First-principles data

r2SCAN predicts that Al on Sc's site in cubic Sc2O3 (space group Ia-3) (charge -1, C1 but nearly S6 symmetry) has an interatomic distance d_Al–O from the defect Al, averaged over 5 adjacent O atoms of 1.959 angstrom and a total spin magnetic moment of 1 μ_B.